First-principles data

1. SnSc$_3$Zr$_3$Mg (space group Pm): PET-OMat-S (machine-learned potential) aggregate shear-wave velocity V$_S$ 2.821 km/s, θ$_D$ from elastic constants 329.8 K
2. Nb3HfV2GeSi2 (space group Amm2): SevenNet-l3i5 (machine-learned potential) aggregate shear-wave velocity V$_S$ 2.746 km/s, θ$_D$ from elastic constants 363.2 K
3. Pt$_4$V$_3$Ta (space group Fmm2): SevenNet-0 (machine-learned potential) aggregate shear-wave velocity V$_S$ 1.371 km/s, θ$_D$ from elastic constants 187.8 K
4. Sc$_2$Zr$_6$Si (space group Immm): MACE-MPA-0 (machine-learned potential) aggregate shear-wave velocity V$_S$ 2.420 km/s, θ$_D$ from elastic constants 289.3 K
5. TaV5Si2 (space group P-4m2): PET-OMat-S (machine-learned potential) aggregate shear-wave velocity V$_S$ 3.308 km/s, θ$_D$ from elastic constants 459.8 K
6. Co$_5$Ir$_2$ (space group R$\bar{3}$m): PBEsol aggregate shear-wave velocity V$_S$ 3.208 km/s, θ$_D$ from elastic constants 467.1 K
7. FeMo$_4$Nb$_5$ (space group P4/mmm): PBEsol aggregate shear-wave velocity V$_S$ 2.925 km/s, θ$_D$ from elastic constants 389.3 K
8. AuAgYMg (space group I4/mmm): r²SCAN aggregate shear-wave velocity V$_S$ 1.922 km/s, θ$_D$ from elastic constants 233.7 K